compound	space group	functional	formation energy from the elements [eV atom⁻¹]
ordered In0.5Ga0.5Te	R3m	r2SCAN+rVV10	-0.40
ZrOs2Si	Fm-3m	DFT-r2SCAN	-0.45
In5Bi3O	I4/mcm	r2SCAN+rVV10	-0.25
Ga2BeSe4	I-42m	r2SCAN+rVV10	-0.77
LuTaO4	I41/a	r2SCAN+U	-3.61
IrO3	Pnna	DFT-r2SCAN	-0.56
LiVO2(OH)2	C2	r2SCAN+rVV10	-1.95
SnTiSeS2	Pnma	r2SCAN+rVV10	-1.07
MgRb4O3	P-1	r2SCAN+rVV10	-1.56
GeSi11As	Cm	DFT-HSE06	0.01
Hf8ON2	C2/m	r2SCAN+rVV10	-1.31
W4Ta5C10	P-1	DFT-r2SCAN	-0.18
Nb6Hg2Zn	I4/mmm	r2SCAN+rVV10	0.03
AgNaF2	R-3m	DFT-r2SCAN	-2.07
Sc2K3H9	P63/m	DFT-r2SCAN	-0.31
Sn5Pt5Nb4	I-4	DFT-r2SCAN	-0.61